First-principles data

* ScB3O6 (Ibam, orthorhombic), (100) face: r2SCAN meta-GGA surface energy 0.7 J/m2
* Mg5Te4S (I-4m2, tetragonal): r²SCAN+rVV10 lattice thermal conductivity in its best direction at 300 K by the Boltzmann equation in r2SCAN 8.63 W/(m K)
* Cu2CdSiSe2S2 (C2, monoclinic): r2SCAN meta-GGA electronic permittivity by r2SCAN 7.55
* SiAs2 (Pnma, orthorhombic): r²SCAN+D4 net magnetic moment 0.0 μB/atom
* Li2RhGa (F-43m), (110) surface: r2SCAN meta-GGA work function 3.6 eV
* Ba2Pt3 (P-3m1, trigonal): r2SCAN meta-GGA computed band gap 0.0 eV
* Sc4Al4O11 (P1, triclinic): Boltzmann equation in r²SCAN share of the lattice thermal conductivity that is tunnelling between modes at 300 K by the Boltzmann equation in r2SCAN 7.21 %, ratio of the best direction's lattice thermal conductivity to the worst's at 300 K by the Boltzmann equation in r2SCAN 1.17, lattice thermal conductivity in its worst direction at 300 K by the Boltzmann equation in r2SCAN 8.72 W/(m K), mean width of the phonons, as a share of their frequency, at 300 K by the Boltzmann equation in r2SCAN 1.27 %, mean lattice thermal conductivity at 300 K by the Boltzmann equation in r2SCAN 9.28 W/(m K)
* Ba3Y4O9 (R3): r2SCAN meta-GGA net magnetic moment 0.0 μB/atom
* CdZn4Se4S (Imm2, orthorhombic): r²SCAN+rVV10 shear modulus 27 GPa, Young's modulus 70 GPa
* ZnTiNb2O8 (P2, monoclinic), temperature: 300: r2SCAN meta-GGA lattice thermal conductivity in its best direction at 300 K by the Boltzmann equation in r2SCAN 4.97 W/(m K), mean lattice thermal conductivity with one isotope of each element at 300 K by the Boltzmann equation in r2SCAN 4.02 W/(m K), share of the heat-carrying phonons' scattering that is by four-phonon collisions at 300 K by the Boltzmann equation in r2SCAN 8.1 %, free path beyond which half of the heat is carried at 300 K by the Boltzmann equation in r2SCAN 20.6 nm, lattice thermal conductivity along a at 300 K by the Boltzmann equation in r2SCAN 4.53 W/(m K), lattice thermal conductivity along b at 300 K by the Boltzmann equation in r2SCAN 2.53 W/(m K)
* Fe3CrV4O16 (C2, monoclinic): r²SCAN+U largest longitudinal piezoelectric strain coefficient 0.8 pC/N, largest longitudinal piezoelectric stress coefficient 0.12 C/m², largest transverse coefficient e31,f of a clamped film 0.11 C/m², hydrostatic piezoelectric coefficient 0.4 pC/N, least principal strain coefficient in a field along the polar axis -0.2 pC/N, largest piezoelectric shear coefficient 1.9 pC/N
* Fe2MnAl (I4/mmm): r²SCAN, with independent particles film's extinction coefficient k at 248 nm 2.07, film's refractive index n at 248 nm 1.77